First-principles data

When Cd5Se2STe2 (space group Imm2) is calculated with HSE06, the mixing energy relative to Cd5S3Te2 and Cd5Se3Te2 in the Imm2 structure is 1.900 meV per atom.

When I_{S} (3-fold site) in LaCuS2 (space group P21/c, No. 14) (substitution level 1/16) is calculated with r2SCAN+D3(BJ)-ATM (remark: doubtful: it includes the strain energy of another functional's geometry), the substitution energy is 1.96 eV.